Ru2RhAl3 (Cmmm); DFT-PBEsol (remark: without LO-TO splitting); highest zone-center phonon: 350 cm-1
TaRh2 (Cmmm), -0.8% biaxial strain in the (001) plane; DFT-r2SCAN (remark: without LO-TO splitting); highest zone-center phonon: 240 cm-1
Cu2Ge4SbAs5 (Cm); DFT-HSE06; theoretical band gap: 0.0 eV
Ba2ScTaO6 (P4/mmm); DFT (LDA); volume: 13 Å³/atom
Ga4N2PAs (P3m1); PET-OMat-S (machine-learned potential); formation energy: -0.2 eV/atom
Rb2HfCl6 (P-3m1); DFT-PBEsol (remark: doubtful); electron effective mass: 1.76 m_e
La3ZrO (Pm-3m); DFT-PBEsol; density of states within about 0.2 eV of the Fermi level: 1.018 states/eV per atom; shear modulus (Hill average): 32.55 GPa; Young's modulus (Hill average): 84.38 GPa; elastic constant C11: 106.5 GPa; elastic constant C12: 50.24 GPa; elastic constant C44: 35.89 GPa
CaMg2Se3 (P-3m1); DFT-PBEsol; elastic Debye temperature: 362.4 K